Ge$_2$PbSiN$_4$O$_2$ (space group No. 1) / PBEsol+D3(BJ) (remark: doubtful: the cell and its end members may not have kept one structure) / energy of mixing from GeSiN2O and GePbN2O in the Cm structure: -1.964 meV/atom